Computed values

Formula, Space group, Case, Theory, Remark, Result
F⁻-mediated splitting of Si(OH)2F-OSi(OH)3 (SiO2 model cluster) at its Si–O bond under aqueous conditions, -, "6 further explicit waters, etchant at 1 mol/L, associative path", PBE0-D3(BJ)/SMD//B3LYP-D4, this method missed its lab check, "Gibbs energy of the reactant complex relative to the separated reactants (25 °C) -25.1 kJ/mol; Gibbs energy of the first transition state relative to the separated reactants (Si-F forms, 25 °C) 9.7 kJ/mol; Gibbs energy of the intermediate relative to the separated reactants (adduct, 25 °C) -16.7 kJ/mol; Gibbs energy of the second transition state relative to the separated reactants (Si-O breaks, 25 °C) 39.5 kJ/mol; Gibbs energy of the product complex relative to the separated reactants (25 °C) -6.7 kJ/mol"
chlorinated α-Al2O3(0001) with surface densities of 5.1 nm⁻² terminal Cl and 5.1 nm⁻² bridging OH, -, "reaction O-H* + Zr(NMe2)4 → O-Zr(NMe2)3* + HNMe2 (first ligand exchange), 1.37 nm² cell", transition-state theory on r²SCAN+rVV10, this method missed its lab check on barriers; a higher saddle may lie on the way; a lower path may exist, "log10 of the rate constant of crossing the barrier in s⁻¹ (from an intermediate, 100 °C) -34.9; log10 of the rate constant of crossing the barrier in s⁻¹ (from an intermediate, 200 °C) -24.8; log10 of the rate constant of crossing the barrier in s⁻¹ (from an intermediate, 300 °C) -18.2; log10 of the rate constant of crossing the barrier in s⁻¹ (from an intermediate, 400 °C) -13.6"
3C-carborundum, No. 216, "Mn_i defect, charge +2, 5 unpaired electrons, no free-carrier scattering", r²SCAN + T-matrix and Boltzmann transport, this method missed its lab check on dopants that give free carriers; the defect's scattering is probably a little low; leaves out scattering by the defect's spin or reorientation; may not be converged in the phonon mesh, threshold defect concentration (lowering the lattice thermal conductivity at 300 K by 10%) 4e+18 cm⁻³; threshold defect concentration (lowering the lattice thermal conductivity at 300 K by 50%) 6.9e+19 cm⁻³
amorphous gallium zinc oxide (5:1 Ga:Zn) with one O replaced by Cl, -, "Fermi level at the conduction band minimum, against ½Cl2 and ½O2", HSE06, a learned potential made the glass; not checked against measurements, standard deviation over sites of the formation energy (charge +1) 0.58 eV; standard deviation over sites of the formation energy (charge -1) 0.80 eV
"HfO2(001) (monoclinic, aminated, 3.8 bridging NH2 + 3.8 bridging OH per nm²)", -, "surface O atom (bonded to H and 2 Hf; donating an H bond to F; 0.4 Å below the adsorbate-free surface's top heavy atom) beside reacted MoF6 (split into F5Mo (on O) and F (on Hf)), coverage 0.95 per nm²", r²SCAN+rVV10, "the surface is metastable, as it has a lower form; other products may be lower", bond length O-H 0.98 Å; shortest bond length O-Hf 2.06 Å; longest bond length O-Hf 2.12 Å; hydrogen-bond length from H to its acceptor (donated to F) 1.68 Å
Σ3 (111)[1-10] symmetric tilt CSL boundary in CsCl-type NiAl with Ni substituted by Mg, -, "most stable site, one solute atom per 0.57 nm²", r²SCAN, -, shortest Mg-Al distance from the solute 2.60 Å; shortest Mg-Ni distance from the solute 2.71 Å; Bader charge of the Mg solute 1.57 e; Voronoi volume of the Mg solute 13.0 Å³
amorphous In-Zn oxide (In:Zn = 1:1), -, "O atom (bonded to 3 In and 1 Zn; to 3 In without the defect; 3.53 Å from the defect) at an O vacancy (charge 0; the missing O was bonded to 2 In and 2 Zn; nearest metals Zn at 1.7 Å, In at 1.8 Å, In at 2.1 Å, Zn at 2.3 Å and Zn at 3.0 Å)", r²SCAN, not checked against measurements; a learned potential made the glass; with the core hole its sign may differ, initial-state O 1s binding-energy shift (relative to its element's mean in the defect-free film) -0.50 eV; initial-state O 1s binding-energy shift (relative to the same atom without the defect) -0.04 eV
"first transition state in the aqueous cleavage of the Si-C bond of SiF3-CH2F (a cluster model of a low-k film, as made or after a plasma) by acid hydrolysis with H3O⁺", -, "3 further explicit waters, etchant at 1 mol/L, associative path; at this point: Si-O forms and H transfer", ωB97M-V/SMD//B3LYP-D4, -, Si-C Wiberg bond order (bond to the leaving group) 0.79; intrinsic atomic orbital charge on the central Si 1.97 e; intrinsic atomic orbital charge on the leaving C -0.38 e; Si-O Wiberg bond order (forming bond) 0.15
diffusion of the pair of substitutional P and a vacancy on Ru sites along the Σ9 (221)[1-10] symmetric tilt grain boundary in CsCl-type RuAl, -, -, RPBE, "not checked against measurements; the defect's lowest form includes an antisite, and might come apart", segregation energy from the same defect in bulk RuAl (negative if bound) -2.49 eV
surface reaction cyclo[CCCHCHCHCH](ads) → cyclo[CCCCHCHCH](ads) + H(ads) on Rh(100), -, -, harmonic transition-state theory on RPBE//rev-vdW-DF2, -, "log10 of the forward rate constant in s⁻¹ (200 °C) -2.3; log10 of the forward rate constant in s⁻¹ (300 °C) 0.5; log10 of the forward rate constant in s⁻¹ (400 °C) 2.5; log10 of the backward rate constant in s⁻¹ (300 °C, per site at unit coverages) 9.4"
wurtzite AlN, P63mc, "Zn on Al's site, charge 0, spin 1/2, about C3v symmetry, nucleus: N with 3 Al at 1.85 to 1.89 Å and 1 Zn at 1.97 Å, 3.3 Å from the atom with the most spin, mean of 3 alike", HSE06, -, isotropic ¹⁴N hyperfine coupling a 1.91 MHz; axial ¹⁴N hyperfine coupling b (A∥ = a + 2b) 2.88 MHz; quadrupole coupling eQVzz/h of ¹⁴N 0.92 MHz; field-gradient asymmetry η 0.50; net spin on the atom (in its Voronoi cell) 0.052 electrons; net s spin on the atom (in its PAW sphere) 0.001 electrons
"unsaturated bond on a Si atom bonded to three O atoms, close to the interface of SiO2 on Si0.5Ge0.5(001) strained to match Si", -, "3.6 Å into the amorphous SiO2 from interface 2, total charge 0, reaction: Si• + H2S → Si-SH + H", RPBE, one path at one site in one model; an end point may not be fully relaxed; not checked against measurements, energy of the initial state relative to the neutral dangling bond alone and H2S in the gas 0.37 eV; energy of the final state relative to the neutral dangling bond alone and H2S in the gas 0.68 eV